| formula | system | functional | remark | binding energy Eb of the aluminum 2p3/2 level with respect to the vacuum level of the surface without adsorbates (calibrated to one measured line) [eV] |
|---|---|---|---|---|
| hydroxylated α-Al₂O₃(0001) termination with 15.3 μ-OH/nm² | surface Al atom (bonded to 5 O; 1.4 Å below the adsorbate-free surface's top heavy atom) beside intact adsorbed WOCl4, adsorbate coverage of 0.73 per nm² | HSE06 ΔSCF on r2SCAN+rVV10 geometries | its lab check passed, but had no case like this; its calibration, in a metal, may not carry over; a bond of the surface opens | 77.91 |